crystal; symmetry; system; method; remark; result
gaseous HOBr; -; name: hypobromous acid; binary-encounter-Bethe (BEB) theory on Hartree-Fock orbitals with an ωB97M-V threshold; not checked against measurements; "peak total electron-impact ionization cross section 5.63 Å²; electron energy at the peak of the ionization cross section 75 eV"
ZrO2:(Sc,F) in the polar Pca2₁ phase, 12.5% cation-site Sc and 6.25% anion-site F; -; fully relaxed (zero stress), one Zr28Sc4O60F4 SQS realization, single ferroelectric domain, Voigt axes 1 ∥ long lattice vector and 3 ∥ P counted from fluorite; r2SCAN; not checked against measurements; "piezoelectric constant d33 -1.3 pm/V; piezoelectric constant d31 -3.5 pm/V; piezoelectric constant d32 -2.9 pm/V; piezoelectric constant d15 -4.1 pm/V; piezoelectric constant d24 7.2 pm/V; piezoelectric constant d33,f of a clamped film (along c) -3.17 pm/V"
adsorbate-free Co(0001); -; "surface Co atom (bonded to 9 Co, and to 2 C of the adsorbate; 0.1 Å above the adsorbate-free surface's top heavy atom; one of 2 alike) beside intact adsorbed pyrrole, at a coverage of 1.19/nm²"; RPBE ΔSCF on r2SCAN+rVV10 geometries; "its lab check passed, but had no case like this; its calibration, in a metal, may not carry over; about the mean of a spin-split line"; core-level Co 2p3/2 binding energy (from the Fermi level, calibrated to one measured line) 778.24 eV
gaseous TiCl2(NEtMe)⁻; -; triplet, anion of: dichloro(ethylmethylamido)titanium; B2GP-PLYP-D3(BJ)//ωB97X-D3(BJ); the singlet is spin-contaminated, so the true gap may differ much; electronic energy of the singlet relative to the triplet 0.29 eV
amorphous oxide with a metal composition of In:Ga:Zn = 1:1:2; -; Zn atom (bonded to 4 O at 1.88 to 2.14 Å), quenched structure 2, no defects; r2SCAN; "such values missed their lab check; a learned potential made the glass; the sign means little, as η is near 1"; "quadrupole coupling C_Q of ⁶⁷Zn 25.0 MHz; field-gradient asymmetry η 0.97"
transformation of H2O2 plus SiH(OH)2(SiH3) into H2O plus Si(OH)3(SiH3) under aqueous conditions; -; 1 M undissociated species in pure water, implicit solvent only; LC-ωPBE-D3(BJ)/SMD//B3LYP-D4; checked against only a few measurements; Gibbs energy of reaction at 25 °C -448.8 kJ/mol
Ti(HI)(NH)I3 adsorbed on N/Ti-terminated TiN(100); -; -; RPBE//rev-vdW-DF2; the same calculation in rev-vdW-DF2 missed its lab check; formation energy (against Ti(s), HI(g), NH3(g) and H2(g)) -5.21 eV
sinoite (Si2N2O); -; H–H defect pair (H_i–H_i), charge +1, spin 1/2, about C1 symmetry, nucleus: Si with 1 O at 1.61 Å and 3 N at 1.70 to 1.82 Å, 3.35 Å from the atom with the most spin; r2SCAN on HSE06 geometries; "this charge is never the stable one; the isotropic part lacks core polarization"; "isotropic ²⁹Si hyperfine coupling a 2.28 MHz; axial ²⁹Si hyperfine coupling b (A∥ = a + 2b) -0.37 MHz"
low quartz (SiO2); -; vacancy–Hf defect pair (VO–HfSi), charge +1, spin 1/2, about C1 symmetry, nucleus: Hf with 3 O at 1.88 Å, part of the defect, 3.02 Å from the atom with the most spin; DD-PBE0 on HSE06 geometries; "this charge is never the stable one; the isotropic part lacks core polarization"; "isotropic ¹⁷⁷Hf hyperfine coupling a 389 MHz; axial ¹⁷⁷Hf hyperfine coupling b (A∥ = a + 2b) 25.8 MHz"
porous carbon-doped oxide (SiCOH) with a methyl-to-silicon ratio of 2:3 (Si27C18O45H54 supercell); -; reaction Si-O + HCl → Si-Cl + H-O of one molecule with one Si-O bond, scissile bond of 1.63 Å chosen to give a low-energy transition structure, attacked Si center bearing 3 O and 1 C, departing O 2-fold coordinated by Si with a bond angle of 144°; rev-vdW-DF2 on r2SCAN+rVV10 geometries; "the same calculation in r2SCAN+rVV10 missed its lab check on reaction energies; the glass is a bond-switching model"; reaction energy (from the free gas and the empty glass, negative if favourable) -0.05 eV
Zn-Nb co-doped wurtzite GaN with 4.17% Zn and 2.08% Nb on the cation sites; -; fully relaxed, single Ga45Zn2NbN48 SQS; r2SCAN; not checked against measurements; "lattice constant a 3.194 Å; lattice constant c 5.193 Å"
rutile TiO2; -; Er-on-Ti substitution (ErTi), at the chemical-potential limit giving the lowest formation energy, Δμ(Er) = -8.37 eV, Δμ(Ti) = -7.76 eV (elemental references); r2SCAN with HSE06 band edges; "the guest's 4f shell is frozen; not checked against measurements"; "formation energy with Fermi level at valence band top (charge +1) 2.42 eV; formation energy with Fermi level at valence band top (charge -1) 3.15 eV; formation energy with Fermi level in mid gap 1.46 eV"
Br atom loss from gas-phase IrBr(CO)⁻ to give Ir(CO)⁻; -; -; ωB97M-V//ωB97X-D3(BJ); "not checked against measurements; unsure, as CCSD(T) disagrees"; dissociation energy at 0 K 5.19 eV
exchange reaction CrO2Cl2(g) + Zn(C2H5)2(g) → CrO2(C2H5)Cl(g) + Zn(C2H5)Cl(g); -; -; ωB97X-D3(BJ); a species has a lower, rearranged form; "Cr-C distance (new bond in the first product) 1.97 Å; Cr-C Mayer bond order (new bond in the first product) 1.01; Hirshfeld charge on the Cr in the first product 0.69 e"
Mo; Im-3m, cubic; oxygen atoms inserted at random interstitial positions, mean over directions with stationary atoms, 3.0 defects for every 100 sites of the host lattice; LDA + Kubo-Greenwood on PBEsol geometries; not checked against measurements; "residual resistivity 21.5 μΩ cm; residual resistivity per defect concentration 7.2 μΩ cm per % of sites"
Si0.5Ge0.5(100)-(2×1):Cl (1 Cl per dimer atom); -; reaction Cl* + SiHCl3 → H* + SiCl4, supercell area of 1.22 nm²; ωB97M-V//r2SCAN+rVV10 with a CCSD(T) cluster correction; "not checked against measurements; one random arrangement of the alloy"; "reaction energy (from the separated reactants to the adsorbed products) -0.62 eV; reaction energy (from the separated reactants to the separated products) -0.24 eV; desorption energy of the gaseous product 0.38 eV"
amorphous oxide with a metal composition of In:Ga:Zn = 4:1:1; -; "O atom (bonded to 3 In; 2.59 Å from the defect) at an O vacancy holding one H (charge -1; as H on metal; the missing O was bonded to 4 In; nearest metals In at 1.8 Å, In at 2.0 Å, In at 2.6 Å, In at 2.8 Å and In at 3.4 Å)"; LAK on r2SCAN geometries; "such values missed their lab check; a learned potential made the glass; it may ionize in a larger cell; metals trap two of the electrons, and in HSE06 such forms are almost never as stable as charge +1"; quadrupole coupling C_Q of ¹⁷O 4.99 MHz
gas-phase dissociative ionization e⁻ + SnH(OMe)2 → SnH(OMe)⁺ + OCH3 + 2 e⁻; -; -; CCSD(T)//ωB97X-D3(BJ); not checked against measurements; thermochemical threshold energy at 0 K 10.44 eV
aqueous reaction between the OH⁻ anion and Si(SiH3)(OH)2-H (a cluster analogue of silicon) that breaks the Si–H bond; -; with 3 extra explicit water molecules and 1 M etchant, via an associative route; ωB97M-V/SMD//B3LYP-D4; this method missed its lab check; Gibbs energy of the product complex relative to the separated reactants (25 °C) -100.9 kJ/mol
a-Si3N4 surface bearing 4.3 NH2 groups and 4.3 NH groups per nm²; -; "reaction N-H* + Ru(EtCp)2 → N-Ru(EtCp)* + EtCpH (Ru(EtCp)2 = bis(ethylcyclopentadienyl)ruthenium) at a full inhibitor layer of acetylacetone (enol) (bound by Hacac + NH2* → C5H7O2* + NH3; 3.4 per nm²), surface cell area 1.16 nm², p = 10 Pa"; transition-state theory on rev-vdW-DF2//r2SCAN+rVV10; "not checked against measurements; from a constrained structure, not a true saddle; its edge-sharing tetrahedra may be unusually reactive; one patch of a glass that a learned potential made; the slab has a lower form; with estimated vibrations"; "Arrhenius activation energy of the reaction from the adsorbed state (250 °C) 6.31 eV; log10 of the rate constant of the reaction from the adsorbed state in s⁻¹ (250 °C) -47.8; log10 of the reaction probability per collision (250 °C) -60.7"
MnP-type NiSi; -; C-on-Si substitution (CSi); RPBE; not checked against measurements; "relaxation volume -5.4 Å³; slope of the formation energy with tensile biaxial strain in the (001) plane 99 meV/%; slope of the formation energy with tensile strain under uniaxial stress along [100] 1 meV/%"
bare (100)-oriented silicon surface with asymmetric dimers in a primitive (2×2) pattern; -; "Si atom (in C3H10NSi; bonded to N and 3 C) of reacted SiMe3(NHSiMe3) (split into C3H9Si (on Si) and C3H10NSi (on Si)), at a coverage of 0.85/nm²"; HSE06 ΔSCF on r2SCAN+rVV10 geometries; "not checked against measurements; other products may be lower"; core-level Si 2p3/2 binding-energy shift (relative to Si bonded to N and 3 C in gaseous SiMe3(NHSiMe3)) -0.53 eV
adsorbed Co cluster of size n = 6 on Pt(111); -; putative global minimum, unreacted with the surface; r2SCAN+rVV10; "this method missed its lab check; includes a change of the slab's own moment; the program warned about an electronic state"; "binding energy per atom against isolated adatoms (positive if bound) 0.27 eV; energy to detach one atom as an isolated adatom 0.40 eV; binding energy per atom against free atoms (positive if bound) 4.43 eV; energy to split into adsorbed clusters of 4 and 2 atoms 0.85 eV; energy to split into adsorbed clusters of 3 and 3 atoms 0.51 eV"
Ta2AlC; P63/mmc, hexagonal; H hopping between interstitial positions, highest saddle point for diffusion in the (001) plane, H coordinated by 2 Al and 1 Ta; r2SCAN; -; "shortest H-Al distance 1.83 Å; shortest H-Ta distance 1.83 Å; distance of H from the nearest ideal Al site 1.64 Å; length of H's hop 2.11 Å"
ferroelectric orthorhombic ZrO2; -; Pt interstitial (Pt_i); G0W0@r2SCAN + r2SCAN relaxation energies; "a lower state may be missing; spin-orbit coupling matters here, and is left out; less sure for a partly filled d or f shell; the host's gap may be too narrow; not converged with the cell's size; not checked against measurements"; transition level above valence band (+2/0) 2.89 eV
gas-phase reaction [ZnEtCl]2 → 2 ZnEtCl; -; -; PBE0-D3(BJ); not checked against measurements; "dissociation enthalpy at 298 K 69.7 kJ/mol; reaction entropy at 298 K and 1 bar 159 J/(mol K)"
diamond-cubic Ge; Fd-3m; Pt on Ge's site; HSE06; "an unsure finite-size correction; this method missed its lab check on levels"; zero phonon line (hole capture at charge -1) 0.50 eV
gas-phase reaction MoH2Cp2 + SiCl(OSiH3)3 → MoH2CpCl + Si(OSiH3)3(cyclo[CHCHCHCHCH]); -; "second reactant: a molecular model of a chloride; surface modeled: silica"; ωB97X-D3(BJ); -; "Mo-Cl distance (new bond in the first product) 2.25 Å; Mo-Cl Mayer bond order (new bond in the first product) 0.99; Hirshfeld charge on the Mo in the first product 0.41 e; Si-C distance (new bond in the second product) 1.87 Å; Si-C Mayer bond order (new bond in the second product) 0.98; Hirshfeld charge on the Si at the reaction site in the second product 0.56 e"
the gas-phase dissociative ionization e⁻ + SnH3(NHtBu) → SnH3⁺ + NHtBu + 2 e⁻; -; -; ωB97M-V//ωB97X-D3(BJ); not checked against measurements; thermochemical threshold energy at 0 K 10.44 eV
gaseous S(OiPr)2; -; -; PBE0-D3(BJ); -; "S-O distance (centre to ligand) 1.626 Å; intrinsic atomic orbital charge on the central S 0.61 e; Bader charge on the central S 1.14 e"
4H-SiC; P63mc; Ta on C's site, 4H polytype, quasi-cubic (k) C site, charge +1, Ta relaxed off the site, no free-carrier scattering, averaged over directions; r2SCAN + T-matrix and Boltzmann transport; "this method missed its lab check on dopants that give free carriers; the defect's scattering is probably a little low; rough, as it's largely extrapolated to long waves"; lattice thermal conductivity at 300 K (1e21 defects/cm³) 30.0 W/(m K)
freestanding (0001)-oriented α-Ga2O3 (corundum structure, R-3c) film 6 cation layers thick; -; Miller indices referred to a 5.0 × 5.0 × 13.4 Å cell, 1 H2O adsorbed per 22 Å² surface cell on each side; PBEsol on r2SCAN+rVV10 geometries; not checked against measurements; "energy relative to the bulk β (C2/m) phase and free H2O at 0 K 94.8 meV per cation; energy of the crystal that it was cut from relative to the bulk β (C2/m) phase 24.7 meV per cation"